{"formula": "CH3CH2C(O)CHCCC adsorbed on the Ir (211) facet", "xc": "optB88-vdW//rev-vdW-DF2", "remark": "the same calculation in rev-vdW-DF2 missed its lab check", "ΔE_f (vs. CH4(g), H2O(g), H2(g)) [eV]": 6.57}
{"formula": "SiFI adsorbed on Co/Si-terminated CoSi(100)", "xc": "rev-vdW-DF2", "remark": "this method missed its lab check", "formation energy ΔE_f with respect to gaseous HF, SiH4, HI and H2 [eV]": -3.35}
{"formula": "MoO(NH)(OH)* on the Mo/N-terminated β-Mo2N(001) surface", "xc": "rev-vdW-DF2", "remark": "this method missed its lab check", "formation energy taking Mo(s), NH3(g), H2O(g) and H2(g) as the reference states [eV]": -2.38}
{"formula": "N(CH3)2 adsorbed on Al-terminated Al3Ti(110)", "xc": "r2SCAN+rVV10//rev-vdW-DF2", "remark": "the same calculation in rev-vdW-DF2 missed its lab check", "ΔE_f (vs. CH4(g), NH3(g), H2(g)) [eV]": 0.95}